Relaxed structures from a DFT study of In on Hf's site near the interface of amorphous HfO2 on amorphous InGa3Zn2O8

They can include metastable forms and reference structures, such as a clean host or a free molecule. Learned potentials proposed many of the starting structures, and made any amorphous part.

A periodic cell (Ga60Hf79In21O320Zn40, charge -1), relaxed in HSE06:
520
Lattice="11 11 0 -11 11 0 0 0 25.96" pbc="T T T"
O -4.753 8.4 0.009
O 6.271 8.376 0.013
Ga 0.854 4.841 0.151
Ga 0.863 15.851 0.171
O 0.633 1.343 0.398
O 0.639 12.346 0.395
Ga -9.204 9.366 0.56
Ga 1.791 9.359 0.56
O 4.507 5.747 0.734
O -6.714 10.991 0.667
O 4.291 10.987 0.666
O 4.49 16.752 0.736
O 0.509 19.072 0.827
O -0.732 5.845 0.922
O 0.454 8.111 0.851
O -7.571 8.462 0.914
O 3.427 8.457 0.902
O -0.74 16.846 0.944
Zn -6.242 12.892 0.993
Zn 4.757 12.894 0.987
In -1.251 2.441 1.104
In -1.248 13.433 1.108
O -3.286 9.951 1.29
O 7.692 9.974 1.296
O 1.815 5.511 1.637
O -3.826 5.85 1.693
Zn -3.709 11.836 1.689
Zn 7.282 11.86 1.694
O 1.815 16.509 1.663
O -3.819 16.852 1.708
Zn -3.937 7.966 1.77
Zn 7.069 7.964 1.785
In -1.218 9.791 1.82
In 9.763 9.817 1.833
O -9.98 10.368 1.95
O 1.046 10.376 1.952
Ga -6.509 9.774 2.091
Ga 4.494 9.777 2.094
Ga -9.605 12.291 2.146
Ga 1.403 12.292 2.143
O -4.789 13.618 2.142
O 6.209 13.628 2.138
Zn -5.306 15.576 2.075
Zn 5.686 15.587 2.058
Ga 0.501 6.767 2.245
O -7.857 13.03 2.19
O 3.152 13.029 2.192
Ga 0.498 17.772 2.258
O -1.988 18.798 2.347
O 0.58 3.025 2.404
In 3.458 6.765 2.438
O -2.005 7.769 2.356
O 0.588 14.024 2.407
O -2.099 3.736 2.546
Ga -2.117 5.626 2.532
O -1.652 11.845 2.472
O 9.335 11.863 2.48
Ga -2.109 16.603 2.533
In 3.451 17.77 2.451
O -2.101 14.717 2.557
Zn 2.6 3.85 2.691
Zn 2.611 14.847 2.7
O -5.79 8.079 2.86
O 5.21 8.082 2.855
O -5.231 11.047 2.981
O 5.767 11.06 2.993
O 1.715 7.843 3.128
O 1.703 18.847 3.15
O 4.21 4.916 3.363
O 4.219 15.914 3.367
O -0.414 5.795 3.533
O -7.673 10.168 3.466
O 3.338 10.162 3.476
O -0.413 16.788 3.545
Zn -3.463 13.869 3.618
Zn 7.538 13.898 3.606
Ga 1.504 9.65 3.724
Ga -9.508 9.656 3.727
Zn -6.965 12.008 3.709
Zn 4.037 12.007 3.713
Ga 0.141 4.07 3.892
Ga 0.158 15.068 3.897
O -0.711 9.631 3.967
O -0.715 20.643 3.981
O -9.838 11.754 4.084
O 1.168 11.756 4.085
O -2.816 6.041 4.307
O -2.817 17.054 4.292
In -1.964 7.955 4.495
Ga -4.268 10.649 4.472
Ga 6.738 10.658 4.479
In -0.919 11.785 4.498
In 10.08 11.791 4.513
In -1.967 18.964 4.492
O 1.879 4.29 4.555
O 1.893 15.282 4.571
Ga -5.566 7.875 4.708
Ga 5.426 7.883 4.707
O -3.917 8.884 4.686
O 7.079 8.889 4.677
O 3.469 6.911 4.878
O -2.985 11.961 4.939
O 3.473 17.905 4.875
O -0.768 2.963 5.044
O 8.028 11.949 4.965
O -0.75 13.962 5.047
O -4.411 14.579 5.086
O 6.603 14.563 5.099
Ga 3.442 5.066 5.15
Ga 3.461 16.059 5.157
O -7.326 12.947 5.29
O 3.679 12.949 5.294
Ga -3.786 5.188 5.567
O 1.604 9.304 5.576
Ga -3.787 16.2 5.551
O 1.607 20.318 5.584
O -5.106 6.437 5.715
O 5.897 6.449 5.711
O -5.143 11.235 5.977
O 5.872 11.239 5.992
In -9.106 12.233 6.034
In 1.891 12.252 6.03
Ga 2.753 8.034 6.124
Ga 2.755 19.037 6.11
Zn -5.949 13.916 6.169
Zn 5.072 13.89 6.176
O -6.437 8.703 6.33
O 4.562 8.704 6.331
O -1.269 7.893 6.445
O -1.274 18.903 6.444
O -0.201 11.325 6.547
O -0.204 0.329 6.57
Zn 0.012 9.317 6.686
Zn 0.008 20.325 6.692
Ga -0.564 3.384 6.816
O 4.055 4.543 6.821
Ga -3.56 12.101 6.761
Ga 7.466 12.091 6.787
Ga -0.563 14.404 6.815
O 4.076 15.524 6.827
Ga -6.28 10.384 7.121
Ga 4.731 10.382 7.115
O 1.046 2.634 7.321
O -0.464 5.136 7.286
O -3.058 5.173 7.286
O 1.032 13.628 7.343
O -0.466 16.147 7.309
O -3.053 16.196 7.266
Zn -5.335 7.25 7.405
Zn 5.652 7.241 7.407
O -7.989 11.02 7.423
O 3.019 11.012 7.397
O -1.904 2.31 7.61
Ga -1.879 6.605 7.612
O -4.682 13.33 7.561
O -1.922 13.329 7.575
O 6.328 13.314 7.585
Ga -1.883 17.626 7.62
O 2.024 7.445 7.698
O 2.047 18.43 7.684
O -2.69 10.763 7.772
O 8.315 10.754 7.815
O -3.588 7.649 8.206
O 7.397 7.652 8.227
Ga -1.086 11.649 8.191
Zn 0.916 5.896 8.275
Ga 9.934 11.615 8.252
Zn 0.915 16.922 8.285
O -5.206 10.397 8.591
O 5.775 10.387 8.61
In -3.311 3.592 8.707
O 0.404 9.833 8.656
In -3.324 14.623 8.68
O 0.381 20.837 8.67
Ga 4.17 4.681 8.762
Ga -3.549 9.412 8.832
Ga 4.204 15.672 8.757
O -6.445 6.666 8.872
O 4.526 6.685 8.871
Ga 7.44 9.411 8.872
Ga 2.191 10.372 8.919
Zn 1.731 2.647 9.043
Ga -8.823 10.375 8.951
Zn 1.75 13.695 9.055
O -7.259 13.875 9.119
O -0.808 6.894 9.2
Zn 5.494 12.518 9.187
Zn -5.523 12.562 9.167
O 3.755 13.887 9.164
O -0.804 17.932 9.208
Ga 2.834 7.411 9.432
Ga 2.872 18.412 9.405
O -7.527 9.203 9.544
O -5.019 15.654 9.516
O 2.365 5.49 9.582
O 3.439 9.198 9.591
O 6 15.632 9.552
O 2.383 16.471 9.576
Ga -0.279 8.707 10
O 1.941 11.812 9.993
O -1.095 11.995 10.021
O -2.054 9.32 10.103
O -9.11 11.777 10.059
O 9.916 11.976 10.089
O 7.193 13.023 10.118
O -3.83 13.09 10.102
Ga -0.281 19.732 10.052
In -4.681 6.632 10.185
In 6.298 6.641 10.168
O 8.916 9.325 10.15
O -2.138 15.182 10.429
O -2.146 4.156 10.469
O -4.578 8.824 10.455
O 6.403 8.821 10.491
O 1.392 18.865 10.547
O 1.324 7.854 10.583
Ga -6.122 9.897 10.647
O 1.105 3.214 10.748
Ga -1.454 5.871 10.671
Ga 4.855 9.883 10.684
O -6.184 11.712 10.724
Ga -1.452 16.882 10.658
O 4.824 11.702 10.764
O 1.076 14.21 10.784
Ga 8.313 11.872 11.044
Ga -2.69 11.962 10.993
O -2.862 6.862 11.153
Zn 0.469 11.493 11.161
In -7.675 13.023 11.164
In 3.337 13.015 11.196
O -2.877 17.85 11.152
Zn -10.552 11.406 11.332
Ga 1.838 4.844 11.423
Ga 1.831 15.872 11.39
O 3.547 4.058 11.621
Zn 7.247 14.418 11.61
Zn -3.701 14.504 11.613
O -0.041 5.369 11.696
Ga -3.055 8.819 11.652
Ga 7.927 8.756 11.701
O 3.486 15.023 11.735
O -0.009 16.453 11.674
O 0.09 9.63 11.831
O 0.067 20.564 11.84
O -5.908 6.669 11.863
O 5.092 6.698 11.86
In -0.712 3.143 12.009
In -0.703 14.18 12.093
O 7.65 10.627 12.235
O -3.311 10.697 12.168
O -6.463 9.409 12.368
O 4.505 9.405 12.404
Ga 1.259 19.059 12.428
Ga 4.724 5.077 12.495
Ga 1.137 8.077 12.482
O 8.379 13.046 12.518
O -2.591 13.096 12.491
Ga 4.718 16.058 12.524
O 2.102 6.392 12.794
O 2.14 17.339 12.783
O 0.126 1.451 12.896
O 2.861 12.022 12.946
O 0.042 12.316 12.874
O -8.049 12.056 12.951
O -4.811 15.105 12.969
O 6.188 15.079 12.982
Zn -5.311 8.075 13.172
Zn 5.669 8.091 13.192
O 1.385 3.877 13.328
O -3.407 8.262 13.337
O -0.41 7.464 13.418
O 7.607 8.126 13.402
O 1.167 14.795 13.407
O -0.311 18.588 13.425
Zn -0.612 10.408 13.464
Zn -7.514 10.274 13.625
Zn 3.436 10.265 13.645
O -1.45 15.409 13.646
O -1.251 4.18 13.801
Hf 0.172 16.65 13.847
Zn -0.78 20.48 13.798
Hf 0.233 5.567 13.859
O 2.216 19.639 14.006
Hf 1.691 2.096 14.051
O 2.116 8.655 14.05
Hf -3.564 11.768 14.079
Hf 7.455 11.757 14.103
Hf 1.632 13.042 14.117
O 4.245 5.267 14.319
O 4.282 16.25 14.362
Zn -2.069 7.551 14.522
Hf 3.169 6.96 14.691
O -2.089 10.611 14.726
O -5.189 13.03 14.717
O 5.787 13.011 14.743
Zn -2.723 17.814 14.665
Hf 3.197 17.941 14.697
O 8.872 10.574 14.763
O -6.045 7.933 14.961
O 4.922 7.943 14.974
Hf -5.364 15.024 15.039
O 0.385 21.482 15.047
O 0.456 10.663 15.081
Hf 5.67 14.987 15.065
O 1.646 5.733 15.344
O -4.887 10.603 15.27
O 6.086 10.603 15.284
O -2.463 13.035 15.284
O 8.585 13.08 15.303
O 1.618 16.774 15.316
O 3.249 10.643 15.539
O -7.747 10.682 15.516
O -7.789 13.605 15.49
O 3.123 13.551 15.501
O -3.824 16.227 15.477
O -3.712 4.999 15.594
O -0.945 5.931 15.611
O -0.984 16.98 15.584
In -1.938 15.035 15.698
O 0.667 1.943 15.787
Hf -1.89 4.07 15.779
O 0.555 13.037 15.816
Hf 10.021 11.754 16.032
Hf -1.036 11.804 16.097
Hf -6.35 12.009 16.102
Hf 4.62 11.982 16.124
O -3.032 7.885 16.154
Hf -9.373 9.432 16.171
Hf 1.566 9.437 16.174
O -3.154 18.811 16.265
Hf -4.827 8.838 16.432
Hf 6.124 8.873 16.479
O 2.714 7.689 16.597
O 2.777 18.701 16.596
O -0.011 8.077 16.737
O 0.014 19.079 16.764
O -0.025 4.027 16.963
O -5.545 14.948 17.033
O -0.005 15.069 17.021
Hf 0.612 17.145 17.035
Hf 0.653 6.16 17.06
O 5.398 14.934 17.064
Hf 1.903 2.964 17.152
Hf 1.847 13.968 17.186
O -0.917 10.36 17.532
O 10.065 10.35 17.497
O -5.49 7.155 17.558
O 5.422 7.201 17.585
O -5.018 12.196 17.618
O 5.953 12.194 17.63
O -2.536 4.236 17.706
O -2.603 15.289 17.66
Hf -1.862 19.468 17.735
O -1.386 1.79 17.838
Hf -4.15 5.572 17.813
Hf -1.865 8.47 17.758
Hf -4.156 16.658 17.785
O -6.056 9.685 17.918
O -3.519 9.658 17.916
O 4.911 9.728 17.949
O 7.472 9.684 17.919
O -8.86 10.115 17.909
O 2.146 10.061 17.921
O -7.459 12.847 17.872
O -1.461 12.813 17.869
O 3.498 12.834 17.894
O 2.16 4.822 17.997
O 2.17 15.84 17.988
Hf -7.294 8.054 18.449
Hf 3.654 8.077 18.449
O 1.121 1.825 18.619
O 1.06 12.755 18.61
O -2.761 6.803 18.682
O -2.771 17.845 18.721
Hf -5.68 13.841 18.801
Hf 5.271 13.808 18.819
Hf -1.003 14.655 18.818
Hf -0.906 3.595 18.867
O -0.249 5.705 18.885
O -0.262 16.765 18.89
O 1.642 7.497 19.002
O 1.687 18.526 19.017
Hf -4.587 10.917 19.209
Hf 6.401 10.917 19.229
Hf 10.059 11.382 19.238
Hf -0.921 11.436 19.256
Hf -8.309 11.501 19.318
Hf 2.66 11.474 19.335
O 6.114 15.706 19.448
O -4.945 15.788 19.404
O -0.873 19.441 19.549
O -0.877 8.376 19.562
O 3.809 6.435 19.678
O 3.85 17.404 19.653
O -4.064 13.102 19.81
O 6.909 13.064 19.81
Hf 1.775 5.606 19.918
Hf 1.77 16.624 19.895
O -6.348 11.926 19.987
O 4.616 11.927 20.009
O -7.715 9.411 20.097
O 3.256 9.406 20.113
O -2.633 10.792 20.112
O 8.351 10.791 20.126
O -10.226 10.789 20.178
O 0.764 10.754 20.182
O -2.165 15.526 20.227
O 0.734 3.885 20.339
O -2.113 4.474 20.262
O 0.71 14.91 20.296
O -1.111 2.048 20.423
Hf -1.547 6.458 20.436
O -6.797 14.423 20.421
O 4.176 14.43 20.435
Hf -1.546 17.49 20.435
Hf 0.944 8.746 20.52
O -1.163 13.098 20.457
Hf 0.964 19.769 20.505
O -4.855 9.726 20.915
O 6.133 9.735 20.944
O 2.343 12.594 21.149
Hf 4.743 5.309 21.155
O -8.604 12.568 21.153
Hf 4.719 16.309 21.185
O 0.398 6.753 21.27
O -2.937 7.66 21.326
Hf -3.355 14.25 21.292
Hf 7.576 14.273 21.262
O 0.402 17.793 21.263
O -2.937 18.678 21.338
Hf 0.582 2.244 21.492
Hf 0.546 13.326 21.508
O 2.656 5.569 21.745
O 2.644 16.593 21.729
Hf -2.9 9.609 21.79
Hf 8.094 9.619 21.81
Hf -6.622 9.047 21.867
Hf 4.365 9.033 21.872
O -0.734 9.446 21.933
O -0.746 20.472 21.935
O -4.385 4.908 21.989
O -5.727 7.172 22.008
O 5.287 7.166 22.008
Hf -6.76 12.995 21.988
Hf 4.193 12.992 21.997
O -4.362 15.893 21.967
O 2.275 8.412 22.144
O 2.278 19.438 22.143
O -1.891 5.695 22.499
O -6.733 10.959 22.537
O 4.219 10.952 22.534
O -4.752 13.139 22.514
O 6.202 13.152 22.511
O -1.877 16.683 22.462
O -2.32 2.776 22.896
Hf -3.785 6.678 22.947
O -6.752 14.951 22.889
O 4.212 14.962 22.898
Hf -3.776 17.661 22.934
O -2.287 13.797 22.954
O 0.481 3.418 23.109
Hf 1.629 6.743 23.063
O 0.472 14.475 23.128
Hf 1.623 17.767 23.057
O 0.429 0.909 23.23
O 0.41 11.936 23.235
O -3.876 8.727 23.445
O 7.165 8.701 23.482
O -2.337 10.729 23.476
O 8.655 10.739 23.5
Hf -0.342 10.144 23.73
Hf -0.354 21.142 23.736
Hf -1.318 4.306 23.806
Hf -1.344 15.373 23.87
O 0.348 8.2 23.975
O -6.755 8.919 24.02
O 4.261 8.916 24.02
O -7.825 12.701 24.026
O 3.16 12.703 24.032
O 0.328 19.206 23.97
O 3.093 6.344 24.408
Hf -3.895 13.212 24.417
Hf 7.09 13.218 24.397
O 3.089 17.352 24.398
O 0.287 5.773 24.481
O -5.229 5.965 24.472
O 5.778 5.958 24.463
O 0.303 16.793 24.508
Hf -7.064 10.858 24.565
Hf 3.919 10.855 24.564
Hf 1.276 2.147 24.662
O -2.587 6.733 24.747
O -4.909 11.312 24.716
O 6.079 11.315 24.7
Hf 1.26 13.171 24.662
O -2.532 17.61 24.718
Hf 4.134 4.472 24.761
Hf 4.128 15.483 24.772
O -2.979 3.98 24.97
O -9.071 10.316 24.976
O 1.923 10.3 24.97
O -2.991 14.961 25.026
Hf -3.508 9.918 25.118
Hf 7.48 9.931 25.133
O 2.317 3.814 25.447
Hf -0.816 7.351 25.373
Hf 4.618 7.446 25.355
Hf -6.393 7.453 25.357
O -5.588 14.008 25.408
O 5.415 14.017 25.405
Hf -0.814 18.358 25.393
O -0.337 3.482 25.513
O -1.399 9.421 25.485
O -0.334 14.498 25.535
O 2.32 14.82 25.466
O -1.41 20.408 25.508
Zn -3.767 5.516 25.783
Zn -3.794 16.512 25.8
O -2.776 12.336 25.903
O 8.209 12.358 25.899
